First-principles data

r²SCAN run on monoclinic InK4I3Br2 [No. 12] finished: formation energy per atom = -1.67 eV per atom
r²SCAN run on MgZn4Se3Te2 [R3m] (remark: without LO-TO splitting) finished: top zone-centre optical mode = 313 cm-1